Simulation summary

## complex of one oxygen vacancy and 2 fluorine atoms near the a-HfO2/a-InGa3Zn2O8 interface, distance from interface 1 into the amorphous HfO2: 1.0 Å
hybrid DFT (HSE06) results
remark: one site in one model; a metastable level; this method missed its lab check
transition level above valence band of amorphous InGa3Zn2O8 (+2/+1): 1.82 eV

## interstitial O near the interface of amorphous Al2O3 on amorphous InGa3Zn2O8, 1.2 Å into the amorphous Al2O3 from interface 2, bonded to 1 Ga + 1 O + 1 Zn at charge +2, bonded to 2 Al + 1 Zn at charge -2
TASK results
remark: one site in one model; a metastable level in HSE06; not converged with the cell's size; the same calculation in HSE06 missed its lab check
transition level above valence band of amorphous InGa3Zn2O8 (0/-1): 1.31 eV